{"formula": "S3Ta2 (110) surface", "sg": "P21/m, No. 11", "case": "8.6 Å thick film", "xc": "DFT-r2SCAN", "CBM depth below vacuum [eV]": 3.12}
{"formula": "PdRhY2 (110) surface", "sg": "Fm-3m, No. 225", "case": "9.7 Å thick film", "xc": "r2SCAN+SOC", "density of states N(E) averaged over approximately E_F ± 0.2 eV [states/eV per atom]": 0.553}
{"formula": "AlFeHfRh", "case": "(110)-oriented film, thickness ~9 Å, Tl replacing the outermost Al atoms", "xc": "DFT-r2SCAN", "net spin moment [μB per atom]": 0.22}
{"formula": "MgMnP", "sg": "P4/nmm, No. 129", "xc": "optB86b-vdW", "density of states N(E) averaged over approximately E_F ± 0.2 eV [states/eV per atom]": 0.398, "DOS spin polarization near E_F [%]": 23.10, "maximum site-projected spin moment [μB]": 2.022}
{"formula": "C15 Co2Nb", "xc": "DFT-PBEsol", "density of states N(E) averaged over approximately E_F ± 0.4 eV [states/eV per atom]": 1.512}
{"formula": "L21 AlNbRu2", "xc": "DFT (LDA)", "density of states N(E) averaged over approximately E_F ± 0.4 eV [states/eV per atom]": 0.129}
{"formula": "Co2PtNi2Al3", "sg": "Cmmm", "case": "neutral Co-on-Al antisite (8-fold site), 32-atom cell", "xc": "HISS", "density of states N(E) averaged over approximately E_F ± 0.4 eV [states/eV per atom]": 0.267, "DOS spin polarization near E_F [%]": -6.70, "net magnetic moment of the simulation cell (spin only) [μB]": 16.95, "maximum site-projected spin moment [μB]": 2.168}
{"formula": "Cu2O5Y2", "sg": "C2/m, No. 12", "xc": "r2SCAN+D3(BJ)", "density of states N(E) averaged over approximately E_F ± 0.2 eV [states/eV per atom]": 0.281}